When the (101) surface of Zn2GeTe4 in I-42m (21.3 Å film) is calculated with HSE06, the specific surface energy is 0.22 J/m^2. When a Cu2PdY3(110) slab in P4/mmm (slab thickness = 7.3 Å) is calculated with PET-OMat-S (machine-learned potential), the specific surface energy is 0.92 J/m^2. We ran r2SCAN+D3(BJ) on a PdBaO3(010) slab in C2/m (slab thickness = 8.4 Å) and found that its specific surface energy is 1.01 J/m^2. We ran PBEsol on the (001) surface of BeTlBr3 in C2/m (21.7 Å film) and found that its specific surface energy is 0.03 J/m^2. We ran PBEsol on a hexagonal gadolinium oxide(0001) slab in P-3m1 (slab thickness = 5.8 Å) and found that its specific surface energy is 0.87 J/m^2. When a TiZr2O6(100) slab in P42/mnm (slab thickness = 4.8 Å) is calculated with PBEsol, the specific surface energy is 0.98 J/m^2. We ran HSEsol on a Zn5NbZr4(110) slab in P4/mmm (slab thickness = 4.8 Å) (remark: doubtful: it includes the strain energy of another functional's geometry) and found that its specific surface energy is 1.94 J/m^2. When an ordered FeGa0.2Al0.8(110) slab in P4/mmm (slab thickness = 6.0 Å) is calculated with MACE-MPA-0 (machine-learned potential), the specific surface energy is 1.68 J/m^2. When a SnPbSTe(010) slab in Cm (slab thickness = 4.3 Å) is calculated with PET-OMat-S (machine-learned potential), the specific surface energy is 0.13 J/m^2. We ran PET-OMAD-S (machine-learned potential) on the (001) surface of Ti2Mo in I4/mmm (4.7 Å film) and found that its specific surface energy is 1.40 J/m^2. When a SnZr2Mg(100) slab in I4/mmm (slab thickness = 6.5 Å) is calculated with r2SCAN+D3(BJ)-ATM+SOC, the specific surface energy is 1.56 J/m^2. When a GaAu5Ba2(100) slab in I4mm (slab thickness = 9.8 Å) is calculated with r2SCAN, the specific surface energy is 0.70 J/m^2. When the (001) surface of Ta2Cr in I4/mmm (9.7 Å film) is calculated with r2SCAN+rVV10, the specific surface energy is 2.96 J/m^2. We ran r2SCAN on the (010) surface of Ga4N2PAs in Cm (8.8 Å film) and found that its specific surface energy is 0.19 J/m^2. We ran HSE12s on a Fe7Mn(100) slab in Cmmm (slab thickness = 5.6 Å) (remark: doubtful: it includes the strain energy of another functional's geometry) and found that its specific surface energy is 0.92 J/m^2. We ran PBEsol on a Cu4Ni3Co(11-20) slab in R3m (slab thickness = 6.2 Å) and found that its specific surface energy is 2.36 J/m^2. When a CuAgCaSi2(100) slab in I-4m2 (slab thickness = 8.2 Å) is calculated with AM05, the specific surface energy is 1.29 J/m^2. We ran HSE06 on the (110) surface of Sr2In3Bi2 in C2/m (9.5 Å film) (remark: doubtful: it includes the strain energy of another functional's geometry) and found that its specific surface energy is 0.34 J/m^2. When a Mo4Nb5(10-10) slab in P-3m1 (slab thickness = 7.8 Å) is calculated with LDA (remark: doubtful: it includes the strain energy of another functional's geometry), the specific surface energy is 3.19 J/m^2. When a MoNbN(11-20) slab in P3m1 (slab thickness = 4.6 Å) is calculated with WC (remark: doubtful: it includes the strain energy of another functional's geometry), the specific surface energy is 2.68 J/m^2. When an InRuMg2(0001) slab in P63/mmc (slab thickness = 12.5 Å) is calculated with MACE-MPA-0 (machine-learned potential), the specific surface energy is 0.85 J/m^2. When a SnZnTi2(100) slab in I4/mmm (slab thickness = 6.0 Å) is calculated with PBEsol, the specific surface energy is 1.56 J/m^2. When an AgW5(010) slab in Cmmm (slab thickness = 13.9 Å) is calculated with WC (remark: doubtful: it includes the strain energy of another functional's geometry), the specific surface energy is 4.48 J/m^2. When a Ni3Te2Se4(010) slab in C2/m (slab thickness = 7.3 Å) is calculated with HSE03 (remark: doubtful: it includes the strain energy of another functional's geometry), the specific surface energy is 0.51 J/m^2. When an ordered Ba0.5Ca0.5(101) slab in P4/nmm (slab thickness = 8.3 Å) is calculated with r2SCAN, the specific surface energy is 0.44 J/m^2. When a TiWO4(100) slab in P21212 (slab thickness = 4.6 Å) is calculated with SevenNet-l3i5 (machine-learned potential), the specific surface energy is 1.17 J/m^2. When a Ga2Mo3TiC2(11-20) slab in P3m1 (slab thickness = 4.5 Å) is calculated with r2SCAN+D3(BJ)-ATM (remark: doubtful: it includes the strain energy of another functional's geometry), the specific surface energy is 2.63 J/m^2. When a Zn2IrTa(110) slab in F-43m (slab thickness = 6.5 Å) is calculated with HISS (remark: doubtful: it includes the strain energy of another functional's geometry), the specific surface energy is 2.13 J/m^2. We ran MACE-MPA-0 (machine-learned potential) on the (110) surface of MgSc2Pd3 in P4/mmm (9.3 Å film) and found that its specific surface energy is 1.03 J/m^2. When the (100) surface of PdAu in Pmma (11.7 Å film) is calculated with EAM (force field), the specific surface energy is 1.20 J/m^2. We ran r2SCAN on an ordered CdSn0.5Ge0.5As2(100) slab in I-42m (slab thickness = 8.8 Å) and found that its specific surface energy is 0.68 J/m^2. When a GaIrTiMg(110) slab in F-43m (slab thickness = 15.3 Å) is calculated with PBEsol, the specific surface energy is 1.81 J/m^2.